Task: estimate the diffusion Monte Carlo on cohesion (with LDA's fixed nodes, against r2SCAN) result for Li2SiTeO6 [R3, rhombohedral].
Answer: correction by diffusion Monte Carlo to the cohesive energy -0.09 eV per atom

Q: What does r2SCAN give for BaGa2MoS6 [P1]?
A: The volume is 25 Å³/atom.

Task: estimate the r2SCAN result for Ba3ZrO5 [P-4n2, tetragonal].
Answer: energy of formation -3.2 eV/atom

Task: estimate the r2SCAN+U+rVV10 result for tetragonal spinel Cu2GeO4.
Answer: density 5.98 g/cm³ and energy above competing phases 23 meV/atom

Task: estimate the r2SCAN result for Ba3B2 [Cmcm, orthorhombic] (remark: the magnetic order is undecided).
Answer: net moment 0.0 μB/atom

Q: What does r2SCAN give for LiCaCuGeSe4 [I-4, tetragonal]?
A: The shear modulus is 10 GPa and the Young's modulus is 26 GPa.

Q: What does r2SCAN give for FeS [P2/c]?
A: The net moment is 0.0 μB/atom.

Q: What does r2SCAN give for Mn2Co3Ga(0 1 0) surface [Cmmm, orthorhombic]?
A: The work function is 4.6 eV.

Q: What does r2SCAN+rVV10 give for SiAs4Te7 [P-3m1, trigonal]?
A: The volume is 27 Å³/atom.

Task: estimate the HSE06 result for NaFeCr4S8 [F-43m].
Answer: calculated least direct gap 1.98 eV

Task: estimate the r2SCAN result for Ti2W10Re3Mn [R-3m].
Answer: net moment 0.1 μB/atom

Task: estimate the r2SCAN result for RbK3Na2Al2H12 [P4/nmm, tetragonal].
Answer: energy of formation -0.3 eV/atom

Task: estimate the r2SCAN result for La2RuZn4 [P4/nmm, tetragonal].
Answer: net moment 0.0 μB/atom

Task: estimate the r2SCAN result for ReSi18N30H11 [P1, triclinic].
Answer: calculated band gap 1.2 eV

Task: estimate the r2SCAN result for Ca2TiGeO6 [P21/c].
Answer: energy of formation -3.0 eV/atom

Q: What does r2SCAN give for Hf2Nb2Mn6GaAl [R3m, rhombohedral]?
A: The density is 8.65 g/cm³, the energy above competing phases is 19 meV/atom, the cohesive energy is 4.52 eV/atom and the states at Fermi level is 0.61 per eV per atom.